Computed values

Within DFT (r2SCAN), an Y–H defect pair (Y$_{\mathrm{Hf}}$–H$_{\mathrm{i}}$) in baddeleyite-type HfO$_{2}$ (charge 0, C1 symmetry, local vibrational mode: the 2nd highest of 2, a bend or wag of H across its bond to O) is found to have a harmonic wavenumber shift Δν for ¹⁸O-for-¹⁶O substitution at one oxygen atom 0.98 Å from the defect's hydrogen of -3.3 cm⁻¹.
A C–H defect pair (C$_{\mathrm{Si}}$–H$_{\mathrm{i}}$) in c-Si (charge -1, C3v symmetry, local vibrational mode: the 4th highest of 4) was studied in DFT (r2SCAN), where its H→D isotope shift of the defect's harmonic vibrational frequency equals -8.5 cm⁻¹, its ratio of harmonic wavenumbers before and after replacing the H atom in the defect with deuterium equals 1.016 and its harmonic isotopic shift Δν relative to ¹²C on ¹³C labeling of the defect's C atom equals -8.8 cm⁻¹.
Interstitial Si in 4H-SiC [P63mc] (4H polytype, charge 0, Cs symmetry, local vibrational mode: the 4th highest of 4 found about its light atoms, mostly of atoms other than the defect's Si, in a phonon gap) was studied in DFT (r2SCAN) (remark: its lab check passed, but had no case like this; further local modes may be missing), where its isotopic shift Δν in the harmonic approximation (³⁰Si relative to ²⁸Si at the Si atom of the defect) equals -0.5 cm⁻¹.
Within DFT (r2SCAN), a C–Cl defect pair (C$_{\mathrm{Al}}$–Cl$_{\mathrm{O}}$) in alpha-Al$_{2}$O$_{3}$ (charge +2, C1 symmetry, local vibrational mode: the highest of 3, mainly a stretch of O-C) (remark: its lab check passed, but had no case like this) is found to have a harmonic isotopic shift Δν relative to ¹²C on ¹³C labeling of the defect's C atom of -42.4 cm⁻¹ and a harmonic wavenumber shift Δν for ¹⁸O-for-¹⁶O substitution at one oxygen atom 1.29 Å from the defect's carbon of -13.3 cm⁻¹.
A Ge–O defect pair (Ge$_{\mathrm{Si}}$–O$_{\mathrm{i}}$) in alpha-quartz SiO$_{2}$ [P3$_{2}$21, No. 154] (charge +2, C1 symmetry, local vibrational mode: the only one, mainly a stretch of O-O) was studied in DFT (r2SCAN) (remark: its lab check passed, but had no case like this), where its isotopic shift in harmonic frequency when the defect's ¹⁶O is replaced by ¹⁸O equals -41.8 cm⁻¹ and its harmonic mode shift Δν upon ¹⁸O labeling of one ¹⁶O site 1.22 Å away from the defect O equals -40.7 cm⁻¹.
Within DFT (r2SCAN), C on Si's site next to Ti on Si's site in beta-Si3N4 [P63/m] (charge +1, C1 symmetry, local vibrational mode: the highest of 2, mainly a stretch of N-C) is found to have a harmonic isotopic shift Δν relative to ¹²C on ¹³C labeling of the defect's C atom of -32.1 cm⁻¹ and a ν$_{harm}$(¹⁵N) − ν$_{harm}$(¹⁴N) for substitution of one N at a distance of 1.36 Å from the defect C of -9.4 cm⁻¹.
Within DFT (r2SCAN), a P-on-Ga substitution (P$_{\mathrm{Ga}}$) in alpha-GaN (charge +2, C3v symmetry, local vibrational mode: the 3rd highest of 5, mainly a stretch of N-P) (remark: may lie within the host's longitudinal optical band) is found to have a ν$_{harm}$(¹⁵N) − ν$_{harm}$(¹⁴N) for substitution of one N at a distance of 1.70 Å from the defect P of -13.9 cm⁻¹.